Calculated properties

crystal & system & functional & remark & binding energy E$_{b}$ of the carbon 1s level with respect to the Fermi energy after calibration to one experimental line [eV] \\
\hline
Mo(110) surface with a 1/2 ML (2×1) oxygen overlayer in threefold sites & C atom (in C6H8Ru; bonded to 2 H and 2 C; one of 2 alike) of reacted (benzene)(1,3-cyclohexadiene)ruthenium (split into C6H8Ru (on Mo and O) and C6H6 (with no bond to the surface)), coverage 0.89 per nm² & r2SCAN ΔSCF on r2SCAN+rVV10 geometries & its lab check passed, but had no case like this; other products may be lower & 284.78 \\
Ru(0001), with a full layer of H in fcc hollows & C atom (bonded to H and 2 N; C-N 1.32 to 1.34 Å) of intact adsorbed 1,2,4-triazole, coverage 0.99 per nm² & r2SCAN ΔSCF on r2SCAN+rVV10 geometries & its lab check passed, but had no case like this; a charge-transfer final state, so the main line may lie higher & 286.40 \\